First-principles data

- tetragonal intermetallic Ti₂Co₄AlIr (space group P4/mmm, no. 123): r2SCAN-L N(E) within ~0.2 eV of EF 0.643 states/eV per atom
- LaZn3Al (space group I4mm): r2SCAN+D3(BJ) N(E) within ~0.2 eV of EF 0.396 states/eV per atom
- cubic titanium gallium carbide Ti₃GaC (space group Pm-3m, no. 221), (001) in-plane biaxial strain of +3%, no out-of-plane cell relaxation: r2SCAN+SOC N(E) within ~0.2 eV of EF 0.655 states/eV per atom, strain energy 30.81 meV per atom, average of the two in-plane principal stresses (tension taken as positive) 10.74 GPa
- Ba3InO (space group Pm-3m): PBEsol N(E) within ~0.2 eV of EF 0.924 states/eV per atom, Hill-averaged shear modulus GH 17.54 GPa, polycrystalline Young's modulus (Hill) 45.36 GPa, second-order elastic constant C11 57.37 GPa, second-order elastic constant C12 26.08 GPa, second-order elastic constant C44 18.93 GPa
- tetragonal titanium telluride TiTe₃ (space group P4/mmm, no. 123), (110) biaxial strain, ε = +2%: PBEsol N(E) within ~0.2 eV of EF 1.000 states/eV per atom, mean magnitude of the group velocity on the Fermi surface 4.200 10⁵ m/s, spin polarization near the Fermi level 65.21 %, largest on-site spin moment 1.509 μ_B, strain energy 9.724 meV per atom, average of the two in-plane principal stresses (tension taken as positive) 2.729 GPa
- hexagonal intermetallic TaNi₇ (space group P-6m2, no. 187): SCAN+rVV10 (remark: doubtful: the average over energy may be far from the value at the Fermi level itself, and can even change the other way) N(E) within ~0.2 eV of EF 1.403 states/eV per atom
- tetragonal intermetallic Sc₃Ni₂Ag (space group P4/mmm, no. 123): HSE06 N(E) within ~0.2 eV of EF 0.465 states/eV per atom
- tetragonal Ga₅As₂Bi₃ (space group I-4m2, no. 119), same cell size and shape as Ga₅As₂Sb₃: r²SCAN N(E) within ~0.2 eV of EF 0.026 states/eV per atom
- tetragonal intermetallic Mg₃Lu₄Al (space group P4/mmm, no. 123), (001) biaxial strain, ε = +2.4%: PBEsol N(E) within ~0.2 eV of EF 0.869 states/eV per atom, strain energy 4.149 meV per atom, average of the two in-plane principal stresses (tension taken as positive) 1.274 GPa
- Zn3BN3 (space group P4/mmm): r²SCAN N(E) within ~0.2 eV of EF 0.046 states/eV per atom
- monoclinic ordered Ba₀.₅Sr₀.₅Ge₂ (space group P2/m, no. 10), same cell size and shape as BaSrSi₄: LDA N(E) within ~0.2 eV of EF 0.093 states/eV per atom
- Zr2FeIr2CoAl2 (space group P-4m2), +1% uniaxial strain along [001]: HSE06 N(E) within ~0.2 eV of EF 0.109 states/eV per atom, spin polarization near the Fermi level 99.99 %, largest on-site spin moment 1.613 μ_B
- monoclinic MnGeTe₄ (space group C2/m, no. 12): r2SCAN+rVV10 N(E) within ~0.2 eV of EF 0.510 states/eV per atom, spin polarization near the Fermi level 18.54 %, Hill-averaged shear modulus GH 14.18 GPa, polycrystalline Young's modulus (Hill) 38.39 GPa, largest on-site spin moment 3.571 μ_B, ν (Hill average) 0.354
- tetragonal intermetallic IrCuMgGa (space group I-4m2, no. 119): PBEsol N(E) within ~0.2 eV of EF 0.342 states/eV per atom, mean magnitude of the group velocity on the Fermi surface 6.981 10⁵ m/s
- monoclinic hafnium selenide Hf₂Se₃ (space group C2/m, no. 12), same cell size and shape as Hf₂S₃: r²SCAN N(E) within ~0.2 eV of EF 0.379 states/eV per atom, Hill-averaged shear modulus GH 63.41 GPa, polycrystalline Young's modulus (Hill) 163.2 GPa, ν (Hill average) 0.287, longitudinal sound velocity vl (polycrystalline) 4.611 km/s, S-wave velocity of the polycrystalline material 2.521 km/s
- tetragonal intermetallic TaWCo₆ (space group I4mm, no. 107): GAM N(E) within ~0.2 eV of EF 1.310 states/eV per atom
- rhombohedral barium palladium gallium arsenide Ba₂Pd₆GaAs (space group R-3m, no. 166), ε = -1.5% along [0001], all other strain components zero: AM05 (remark: doubtful: the average over energy may be far from the value at the Fermi level itself, and can even change the other way) N(E) within ~0.2 eV of EF 0.299 states/eV per atom
- hexagonal chromium vanadium tungsten nitride CrV₂WN₄ (space group P-6m2, no. 187): MS2 N(E) within ~0.2 eV of EF 0.536 states/eV per atom
- tetragonal intermetallic NiAgBi₄ (space group P4/mmm, no. 123): PBEsol N(E) within ~0.2 eV of EF 0.396 states/eV per atom
- orthorhombic intermetallic LaMg₅Ga₂ (space group Immm, no. 71): r²SCAN N(E) within ~0.2 eV of EF 0.362 states/eV per atom
- trigonal In₃As₂Sb (space group P-3m1, no. 164), ε_[0001] = +2.4%, uniaxial: AM05 N(E) within ~0.2 eV of EF 0.479 states/eV per atom
- MnPtAu2 (space group P4/mmm): PBEsol (remark: not the ground state) N(E) within ~0.2 eV of EF 0.243 states/eV per atom, mean magnitude of the group velocity on the Fermi surface 6.273 10⁵ m/s, spin polarization near the Fermi level -19.37 %, largest on-site spin moment 4.071 μ_B, magnetocrystalline anisotropy constant K (K > 0 for an easy axis) 0.806 MJ/m³, atomic orbital magnetic moment (most magnetic element) 0.011 μ_B
- orthorhombic intermetallic TaRuCoAl (space group Pmmm, no. 47), same cell size and shape as TaRuCoCu: AM05 N(E) within ~0.2 eV of EF 0.571 states/eV per atom, mean magnitude of the group velocity on the Fermi surface 3.879 10⁵ m/s, largest on-site spin moment 0.000 μ_B
- tetragonal iron titanium silicide FeTi₂Si₂ (space group P4/mbm, no. 127), (100) biaxial strain, ε = +1%: BEEF-vdW N(E) within ~0.2 eV of EF 0.574 states/eV per atom, spin polarization near the Fermi level -6.09 %, largest on-site spin moment 1.032 μ_B
- NbRuFeIn (space group F-43m), +3% biaxial strain in the (001) plane, other dimensions held: PBEsol N(E) within ~0.2 eV of EF 0.298 states/eV per atom, mean magnitude of the group velocity on the Fermi surface 1.901 10⁵ m/s, strain energy 38.78 meV per atom, average of the two in-plane principal stresses (tension taken as positive) 12.97 GPa
- Lu2SbBi (space group R-3m): r²SCAN N(E) within ~0.2 eV of EF 0.118 states/eV per atom, Hill-averaged shear modulus GH 42.26 GPa, polycrystalline Young's modulus (Hill) 103.9 GPa, second-order elastic constant C11 116.9 GPa, second-order elastic constant C12 31.14 GPa, second-order elastic constant C13 43.36 GPa
- TiTaCo (space group Fmmm), +1.5% biaxial strain in the (010) plane: PBEsol N(E) within ~0.2 eV of EF 1.153 states/eV per atom, strain energy 4.907 meV per atom, average of the two in-plane principal stresses (tension taken as positive) 3.625 GPa
- AgCo4Ni3 (space group P3m1), -2.25% biaxial strain in the (0001) plane: HSEsol (remark: doubtful: the cells may be in different spin or electronic states, so their differences needn't come from the stated change) N(E) within ~0.2 eV of EF 0.293 states/eV per atom, spin polarization near the Fermi level -30.24 %, largest on-site spin moment 2.119 μ_B
- cubic intermetallic PdAu₄Ag (space group F-43m, no. 216): WC N(E) within ~0.2 eV of EF 0.339 states/eV per atom
- hexagonal intermetallic Ta₃Co₂Ga₃ (space group P-62m, no. 189): r²SCAN N(E) within ~0.2 eV of EF 0.823 states/eV per atom
- A15 V₃Ni: optB88-vdW N(E) within ~0.2 eV of EF 1.507 states/eV per atom
- PdTaF6 (space group Fm-3m), at 6 GPa: SOGGA (remark: doubtful: the average over energy may be far from the value at the Fermi level itself, and can even change the other way) N(E) within ~0.2 eV of EF 0.845 states/eV per atom